First-principles data

| formula | symmetry | functional | remark | result |
|---|---|---|---|---|
| zinc hexafluorotitanate | R-3, No. 148 | DFT (r2SCAN) | - | elastic constant (C15) -4.2 GPa |
| V2P2O7 | C2/m | r2SCAN+U | - | elastic constant (C11) 271 GPa; elastic constant (C12) 65.0 GPa; elastic constant (C13) 98.7 GPa; elastic constant (C22) 193 GPa; elastic constant (C23) 125 GPa; elastic constant (C33) 196 GPa |
| Ti4C2S | Cmcm, No. 63 | DFT (r2SCAN) | - | elastic constant (C11) 370 GPa; elastic constant (C12) 113 GPa; elastic constant (C13) 105 GPa; elastic constant (C22) 281 GPa; elastic constant (C23) 146 GPa; elastic constant (C33) 315 GPa |
| In3AlN4 | Cm, No. 8 | DFT (r2SCAN) | - | elastic constant (C11) 255 GPa; elastic constant (C12) 98.3 GPa; elastic constant (C13) 114 GPa; elastic constant (C22) 247 GPa; elastic constant (C23) 108 GPa; elastic constant (C33) 242 GPa |
| Mg3Rh | P63cm | DFT (r2SCAN) | - | elastic constant (C11) 114 GPa; elastic constant (C12) 58.9 GPa; elastic constant (C13) 42.2 GPa; elastic constant (C33) 124 GPa; elastic constant (C44) 25.4 GPa |
| MoNi4Pd | F-43m | DFT (r2SCAN) | - | elastic constant (C11) 376 GPa; elastic constant (C12) 173 GPa; elastic constant (C44) 129 GPa |
| Y3Sc4S8 | C2/m | DFT (r2SCAN) | - | elastic constant (C11) 211 GPa; elastic constant (C12) 29.3 GPa; elastic constant (C13) 26.9 GPa; elastic constant (C22) 211 GPa; elastic constant (C23) 26.0 GPa; elastic constant (C33) 210 GPa |
| Ba4Cu2O7 | P21/c, No. 14 | DFT (r2SCAN) | - | elastic constant (C44) 46.9 GPa; elastic constant (C55) 43.8 GPa; elastic constant (C66) 37.6 GPa; elastic constant (C15) 12.1 GPa; elastic constant (C25) 2.6 GPa; elastic constant (C35) -1.9 GPa |
| Tm2In | P63/mmc, No. 194 | DFT (r2SCAN) | - | elastic constant (C11) 106 GPa; elastic constant (C12) 62.4 GPa; elastic constant (C13) 26.3 GPa; elastic constant (C33) 115 GPa; elastic constant (C44) 39.7 GPa |
| FeNiP6 | C2/m | DFT (r2SCAN) | - | elastic constant (C11) 299 GPa; elastic constant (C12) 65.5 GPa; elastic constant (C13) 77.1 GPa; elastic constant (C22) 320 GPa; elastic constant (C23) 64.9 GPa; elastic constant (C33) 318 GPa |
| Mg3Ga2Sn | P4/mmm, No. 123 | DFT (r2SCAN) | - | elastic constant (C11) 79.3 GPa; elastic constant (C12) 29.7 GPa; elastic constant (C13) 43.8 GPa; elastic constant (C33) 79.5 GPa; elastic constant (C44) 13.6 GPa; elastic constant (C66) 19.1 GPa |
| NiMnAsO6 | P-31c | r2SCAN+U | - | elastic constant (C11) 361 GPa; elastic constant (C12) 145 GPa; elastic constant (C13) 94.5 GPa; elastic constant (C33) 220 GPa; elastic constant (C44) 74.9 GPa; elastic constant (C15) -14.0 GPa |
| Ca3Pd4Ga7 | C2/m, No. 12 | DFT (r2SCAN) | - | elastic constant (C44) 38.8 GPa; elastic constant (C55) 26.4 GPa; elastic constant (C66) 29.8 GPa; elastic constant (C15) -5.5 GPa; elastic constant (C25) -4.5 GPa; elastic constant (C35) 4.5 GPa |
| Sr2SiTe2S2 | P21/m, No. 11 | r2SCAN+rVV10 | - | elastic constant (C11) 59.8 GPa; elastic constant (C12) 24.2 GPa; elastic constant (C13) 23.4 GPa; elastic constant (C22) 70.7 GPa; elastic constant (C23) 20.1 GPa; elastic constant (C33) 65.5 GPa |
| Hf3Nb2B6 | Cmmm, No. 65 | DFT (r2SCAN) | - | elastic constant (C44) 215 GPa; elastic constant (C55) 245 GPa; elastic constant (C66) 207 GPa |
| Ca3Au3In | Pnma, No. 62 | DFT (r2SCAN) | - | elastic constant (C44) 36.3 GPa; elastic constant (C55) 19.9 GPa; elastic constant (C66) 28.5 GPa |
| TaIrCuGa | F-43m | DFT (r2SCAN) | elastically unstable | elastic constant (C11) 210 GPa; elastic constant (C12) 233 GPa; elastic constant (C44) 84.6 GPa |
| Mn7F18 | P-1, No. 2 | r2SCAN+U | - | elastic constant (C44) 20.5 GPa; elastic constant (C55) 8.7 GPa; elastic constant (C66) 18.1 GPa; elastic constant (C14) 2.3 GPa; elastic constant (C15) -4.1 GPa; elastic constant (C16) -3.7 GPa |
| vanadium tetrachloride | P-1, No. 2 | r2SCAN+U+rVV10 | - | elastic constant (C44) 5.4 GPa; elastic constant (C55) 5.6 GPa; elastic constant (C66) 5.8 GPa; elastic constant (C14) 1.1 GPa; elastic constant (C15) -0.4 GPa; elastic constant (C16) -0.3 GPa |
| Ag2CuPt2O6 | C2/m, No. 12 | DFT (r2SCAN) | - | elastic constant (C44) 0.2 GPa; elastic constant (C55) 7.4 GPa; elastic constant (C66) 29.5 GPa; elastic constant (C15) -1.9 GPa; elastic constant (C25) 3.1 GPa; elastic constant (C35) 2.0 GPa |
| Rb2AuBi | Cmcm, No. 63 | r2SCAN+rVV10 | - | elastic constant (C11) 33.6 GPa; elastic constant (C12) 11.2 GPa; elastic constant (C13) 4.8 GPa; elastic constant (C22) 34.7 GPa; elastic constant (C23) 17.4 GPa; elastic constant (C33) 22.1 GPa |
| La2PtSn3 | Cm, No. 8 | DFT (r2SCAN) | - | elastic constant (C11) 112 GPa; elastic constant (C12) 58.5 GPa; elastic constant (C13) 40.1 GPa; elastic constant (C22) 128 GPa; elastic constant (C23) 56.6 GPa; elastic constant (C33) 117 GPa |
| CaCr2(P2O7)2 | P1, No. 1 | r2SCAN+U | - | elastic constant (C45) -14.1 GPa; elastic constant (C46) 6.7 GPa; elastic constant (C56) 4.1 GPa |
| Ir3Cu | R-3m | DFT (r2SCAN) | - | elastic constant (C11) 613 GPa; elastic constant (C12) 191 GPa; elastic constant (C13) 167 GPa; elastic constant (C33) 539 GPa; elastic constant (C44) 126 GPa; elastic constant (C14) 35.0 GPa |
| RhSbS | Pca21, No. 29 | DFT (r2SCAN) | - | elastic constant (C11) 270 GPa; elastic constant (C12) 60.9 GPa; elastic constant (C13) 62.3 GPa; elastic constant (C22) 279 GPa; elastic constant (C23) 60.4 GPa; elastic constant (C33) 270 GPa |
| Ca2NiPd3Ge4 | P-4m2 | DFT (r2SCAN) | - | elastic constant (C11) 139 GPa; elastic constant (C12) 58.7 GPa; elastic constant (C13) 95.6 GPa; elastic constant (C33) 139 GPa; elastic constant (C44) 33.8 GPa; elastic constant (C66) 22.7 GPa |
| D019 CrCo3 | - | DFT (r2SCAN) | - | elastic constant (C11) 345 GPa; elastic constant (C12) 121 GPa; elastic constant (C13) 55.4 GPa; elastic constant (C33) 363 GPa; elastic constant (C44) 106 GPa |
| Sr2(CN2)Cl2 | C2/m, No. 12 | DFT (r2SCAN) | - | elastic constant (C11) 99.1 GPa; elastic constant (C12) 32.7 GPa; elastic constant (C13) 38.0 GPa; elastic constant (C22) 65.0 GPa; elastic constant (C23) 32.2 GPa; elastic constant (C33) 59.4 GPa |
| SrMg2Ga2 | I4/mmm, No. 139 | DFT (r2SCAN) | - | elastic constant (C11) 82.9 GPa; elastic constant (C12) 17.9 GPa; elastic constant (C13) 30.6 GPa; elastic constant (C33) 79.0 GPa; elastic constant (C44) 35.9 GPa; elastic constant (C66) 32.0 GPa |
| C9H7NaO7 | P-1, No. 2 | r2SCAN+rVV10 | - | elastic constant (C44) 5.3 GPa; elastic constant (C55) 29.3 GPa; elastic constant (C66) 7.8 GPa; elastic constant (C14) 0.6 GPa; elastic constant (C15) -2.7 GPa; elastic constant (C16) -6.0 GPa |
| ZnCr2VO6 | P1, No. 1 | r2SCAN+U | - | elastic constant (C44) 95.0 GPa; elastic constant (C55) 90.3 GPa; elastic constant (C66) 101 GPa; elastic constant (C14) -2.6 GPa; elastic constant (C15) -5.7 GPa; elastic constant (C16) -1.9 GPa |
| V2Pd3Pt | Pmm2, No. 25 | DFT (r2SCAN) | - | elastic constant (C44) 120 GPa; elastic constant (C55) 50.6 GPa; elastic constant (C66) 122 GPa |